{"formula": "RbSn2VBr8 (rubidium tin vanadium bromide)", "sg": "P-1, #2", "xc": "r2SCAN+U+rVV10", "formation energy from the elements [eV atom⁻¹]": -1.10}
{"formula": "Zr-Ni-Al compound ZrNi9Al2", "sg": "P4/mmm, #123", "xc": "r²SCAN", "real part of the dielectric constant at a wavelength of 633 nm": -11, "imaginary permittivity ε″ at 633 nm": 31}